## monoclinic IrBiAs in P21/c
r2SCAN results
As quadrupolar coupling magnitude: 75.5 MHz
highest-frequency As NQR line: 39.1 MHz

## monoclinic Zn2CoPoO6 in C2/c
r2SCAN+U results
Co quadrupolar coupling magnitude: 97.5 MHz
highest-frequency Co NQR line: 19.3 MHz
electric field gradient (EFG) Vzz at polonium nuclei: -12.7 ×10²¹ V/m²
η of the EFG at Po: 0.08

## triclinic Ca2Cu(Te2O4F2)(TeO3)2 in P-1
r2SCAN+U results
Cu quadrupolar coupling magnitude: 45.7 MHz
highest-frequency Cu NQR line: 22.9 MHz
electric field gradient (EFG) Vzz at fluorine nuclei: 11.5 ×10²¹ V/m²
η of the EFG at F: 0.18

## NiBiAs in Pmn21
r2SCAN results
Bi quadrupolar coupling magnitude: 233 MHz
highest-frequency Bi NQR line: 37.9 MHz
electric field gradient (EFG) Vzz at arsenic nuclei: 9.97 ×10²¹ V/m²
η of the EFG at As: 0.07
As quadrupolar coupling magnitude: 75.0 MHz
highest-frequency As NQR line: 37.5 MHz